the aqueous reaction H3PO4 + SiF(OH)3 → H2O + SiF(OH)2(OP(O)(OH)2), undissociated molecules at 1 mol/L in pure water, no explicit solvent; LC-ωPBE-D3(BJ)/SMD//B3LYP-D4 (remark: checked against only a few measurements); reaction Gibbs energy Δ_rG at 25 °C 11.4 kJ/mol
the aqueous reaction HOCl + Si(OH)(SiH3)3 → HCl + Si(OH)(SiH3)2(OSiH3), undissociated molecules at 1 mol/L in pure water, no explicit solvent; r2SCAN-D4/SMD//B3LYP-D4 (remark: checked against only a few measurements); reaction Gibbs energy Δ_rG at 25 °C -421.9 kJ/mol
formation of Nb(O)F(OH)2 and Nb(O)(OH)3 from HF and Nb(O)(OH)2(ONb(O)(OH)2) in an aqueous medium, in pure water, 1 M undissociated molecules, continuum solvation only; LC-ωPBE-D3(BJ)/SMD//B3LYP-D4 (remark: checked against only a few measurements; the continuum hydrates HF too weakly); reaction Gibbs energy Δ_rG at 25 °C -31.7 kJ/mol
the aqueous reaction HF + H7F2N3Si3 (SMILES F[Si]1(F)N[SiH2]N[SiH2]N1) → SiF3(NHSiH2NHSiH2NH2), undissociated molecules at 1 mol/L in pure water, no explicit solvent; r2SCAN-D4/SMD//B3LYP-D4 (remark: checked against only a few measurements; the continuum hydrates HF too weakly); reaction Gibbs energy Δ_rG at 25 °C -48.6 kJ/mol
reaction Si(OH)2(CH3)(NHSiH3) + HF → SiF(OH)2(CH3) + SiH3(NH2) in aqueous solution, in pure water, 1 M undissociated molecules, continuum solvation only; PBE0-D3(BJ)/SMD//B3LYP-D4 (remark: checked against only a few measurements; the continuum hydrates HF too weakly); reaction Gibbs energy Δ_rG at 25 °C -72.8 kJ/mol
the aqueous reaction HF + [Si(OH)3(OAl(OH)3)]⁻ → SiF(OH)3 + [Al(OH)4]⁻, undissociated molecules at 1 mol/L in pure water, no explicit solvent; PBE0-D3(BJ)/SMD//B3LYP-D4 (remark: checked against only a few measurements; the continuum hydrates HF too weakly; continuum solvation is poor at so high a charge); reaction Gibbs energy Δ_rG at 25 °C -7.5 kJ/mol
the aqueous reaction SiF(NH2)2(NHSiH3) + H2O2 → SiH3(NH2) + SiF(NH2)2(OOH), undissociated molecules at 1 mol/L in pure water, no explicit solvent; DLPNO-CCSD(T)/CBS//B3LYP-D4 plus ωB97M-V/SMD solvation (remark: checked against only a few measurements); reaction Gibbs energy Δ_rG at 25 °C -17.3 kJ/mol
the aqueous reaction CH3C(O)OOH + SiHF(GeH3)2 → CH3COOH + SiHF(GeH3)(OGeH3), undissociated molecules at 1 mol/L in pure water, no explicit solvent; r2SCAN-D4/SMD//B3LYP-D4 (remark: checked against only a few measurements); reaction Gibbs energy Δ_rG at 25 °C -440.4 kJ/mol
reaction NH2OH + SiH2(SiH3)2 → SiH2(ONH2)(SiH3) + SiH4 in aqueous solution, in pure water, 1 M undissociated molecules, continuum solvation only; PBE0-D3(BJ)/SMD//B3LYP-D4 (remark: checked against only a few measurements); reaction Gibbs energy Δ_rG at 25 °C -41.4 kJ/mol
H3PO4 + SiF2(OH)(OSiH3) → SiF2(OH)(OP(O)(OH)2) + SiH3(OH) in water, in pure water, 1 M undissociated molecules, continuum solvation only; ωB97M-V/SMD//B3LYP-D4 (remark: checked against only a few measurements); reaction Gibbs energy Δ_rG at 25 °C 23.0 kJ/mol; electronic reaction energy ΔE 20.0 kJ/mol
the aqueous reaction H3PO4 + Ti(OH)3(OHf(OH)3) → P(O)(OH)2(OHf(OH)3) + Ti(OH)4, undissociated molecules at 1 mol/L in pure water, no explicit solvent; DLPNO-CCSD(T)/CBS//B3LYP-D4 plus ωB97M-V/SMD solvation (remark: checked against only a few measurements); reaction Gibbs energy Δ_rG at 25 °C -2.3 kJ/mol
formation of SiF(OH)2(NH2) and Si(OH)4 from NH3 and Si(OH)3(OSiF(OH)2) in an aqueous medium, in pure water, 1 M undissociated molecules, continuum solvation only; r2SCAN-D4/SMD//B3LYP-D4 (remark: checked against only a few measurements); reaction Gibbs energy Δ_rG at 25 °C 44.9 kJ/mol
the aqueous reaction SiF(NH2)3 + H2O → NH3 + SiF(OH)(NH2)2, undissociated molecules at 1 mol/L in pure water, no explicit solvent; DLPNO-CCSD(T)/CBS//B3LYP-D4 plus ωB97M-V/SMD solvation (remark: checked against only a few measurements); reaction Gibbs energy Δ_rG at 25 °C -47.9 kJ/mol
reaction HBr + Ge(OH)3(OSiH3) → SiH3(OH) + GeBr(OH)3 in aqueous solution, in pure water, 1 M undissociated molecules, continuum solvation only; ωB97M-V/C-PCM//B3LYP-D4 (remark: checked against only a few measurements); reaction Gibbs energy Δ_rG at 25 °C -24.3 kJ/mol
aqueous reaction HOOCCOOH + Zn(OH)(OGa(OH)2(H2O))(H2O)2 → Zn(OH)(OC(O)(C(O)(OH)))(H2O)2 + Ga(OH)3(H2O), in pure water, 1 M undissociated molecules, continuum solvation only; ωB97M-V/C-PCM//B3LYP-D4 (remark: checked against only a few measurements); reaction Gibbs energy Δ_rG at 25 °C 27.7 kJ/mol
reaction H2O + GeH(GeH3)(SiH3)2 → GeH(OH)(GeH3)(SiH3) + SiH4 in aqueous solution, in pure water, 1 M undissociated molecules, continuum solvation only; LC-ωPBE-D3(BJ)/SMD//B3LYP-D4 (remark: checked against only a few measurements); reaction Gibbs energy Δ_rG at 25 °C 13.7 kJ/mol